Computed values

Q: What does HSE06 on r²SCAN geometries give for an O atom (neighbours Ga at 1.80 Å (which has 3 O), Zn at 1.94 Å (5 O), In at 2.11 Å (6 O); 2.75 Å from the defect) at an O vacancy (charge +1; the missing O was bonded to 1 In, 1 Ga and 2 Zn; nearest metals Ga at 1.8 Å, Zn at 2.1 Å, In at 2.3 Å, Zn at 2.7 Å and Ga at 3.5 Å) in amorphous phase of InGaZnO4 (270 K/ps quench) (remark: not checked against measurements; a learned potential made the glass; it may ionize in a larger cell; this form is never the stable one in HSE06)?
A: The ¹⁷O isotropic hyperfine coupling constant is -45.5 MHz, the principal ¹⁷O HFCC (smallest in magnitude) is -30.7 MHz, the oxygen-17 principal hyperfine parameter A of intermediate magnitude is -31.0 MHz and the largest-magnitude principal component of the oxygen-17 hyperfine interaction is -74.7 MHz.

Q: What does HSE06 on r²SCAN geometries give for an O atom (neighbours Ga at 1.90 Å (which has 4 O), Ga at 1.90 Å (3 O), Ga at 2.01 Å (5 O); 2.61 Å from the defect) at an O vacancy (charge +1; the missing O was bonded to 1 Ga and 2 Zn; nearest metals Ga at 1.9 Å, Zn at 2.3 Å, Zn at 2.5 Å, Ga at 3.3 Å and Ga at 3.5 Å) in a-Ga-Zn-O (cation ratio Ga:Zn = 5:1) (remark: not checked against measurements; a learned potential made the glass; this form is never the stable one in HSE06)?
A: The ¹⁷O isotropic hyperfine coupling constant is -72.5 MHz, the principal ¹⁷O HFCC (smallest in magnitude) is -60.6 MHz, the oxygen-17 principal hyperfine parameter A of intermediate magnitude is -61.0 MHz and the largest-magnitude principal component of the oxygen-17 hyperfine interaction is -95.9 MHz.

Q: What does LAK on r²SCAN geometries give for an O atom (neighbours Ga at 1.87 Å (which has 4 O), Ga at 1.98 Å (3 O), Ga at 2.04 Å (5 O), In at 2.40 Å (6 O); 2.9 Å from the defect) at an O vacancy (charge +1; the missing O was bonded to 3 Ga; nearest metals Ga at 1.8 Å, Ga at 2.3 Å, Ga at 2.7 Å, Ga at 2.9 Å and Ga at 3.0 Å) in amorphous In-Ga oxide (In:Ga = 1:2) (remark: not checked against measurements; a learned potential made the glass; it may ionize in a larger cell; this form is never the stable one in HSE06)?
A: The ¹⁷O isotropic hyperfine coupling constant is -100 MHz, the principal ¹⁷O HFCC (smallest in magnitude) is -92.0 MHz, the oxygen-17 principal hyperfine parameter A of intermediate magnitude is -92.0 MHz and the largest-magnitude principal component of the oxygen-17 hyperfine interaction is -115 MHz.

Task: estimate the DFT-r2SCAN result for an O atom (neighbours Zn at 1.94 Å (which has 4 O), Zn at 1.97 Å (5 O), Zn at 2.02 Å (4 O), In at 2.13 Å (4 O); 3.2 Å from the defect) at an O vacancy (charge +1; the missing O was bonded to 1 In, 1 Ga and 1 Zn; nearest metals In at 2.1 Å, Ga at 2.2 Å, Zn at 2.4 Å, Zn at 3.2 Å and Ga at 3.2 Å) in amorphous 1:3:6 indium-gallium-zinc oxide (remark: not checked against measurements; a learned potential made the glass; it may ionize in a larger cell; this form is never the stable one in HSE06).
Answer: ¹⁷O isotropic hyperfine coupling constant -48.7 MHz, principal ¹⁷O HFCC (smallest in magnitude) -41.8 MHz, oxygen-17 principal hyperfine parameter A of intermediate magnitude -42.0 MHz and largest-magnitude principal component of the oxygen-17 hyperfine interaction -62.4 MHz